crystal; symmetry; method; first-neighbor distance r(Ga–Al) [Å]; first-neighbor distance r(La–Ga) [Å]
LaGa2Al; Ama2; DFT-r2SCAN; 2.71; 3.19